PBEsol run on Cs2TcF6 in P-3m1 finished: density of states within about 0.2 eV of the Fermi energy = 1.814 states/eV per atom